Calculated properties

| Formula | System | Functional | Remark | Oxygen-17 quadrupolar coupling C_Q [MHz] | Electric-field-gradient (EFG) asymmetry η |
|---|---|---|---|---|---|
| amorphous InGaZnO4 cooled from the melt at 270 K/ps | O atom (bonded to 2 In and 1 Ga; to 2 In, 1 Ga and 1 Zn without the defect; 3.28 Å from the defect) at interstitial H (charge -1; as a hydroxyl; nearest metals Zn at 2.6 Å, Zn at 2.7 Å, Zn at 2.8 Å, In at 2.9 Å and In at 3.3 Å) | r²SCAN | such values missed their lab check; a learned potential made the glass; metals trap two of the electrons, and in HSE06 such forms are almost never as stable as charge +1; includes a lasting rearrangement of the glass | 3.16 | 0.64 |